Computed values

Q: What does r2SCAN+U give for NH$_{5}$FeP$_{3}$O$_{10}$ [No. 15]?
A: The calculated density is 2.45 g/cc.

Task: estimate the r2SCAN+U result for Fe$_{3}$LaBa$_{2}$O$_{9}$ [No. 164].
Answer: enthalpy of formation -2.40 eV atom⁻¹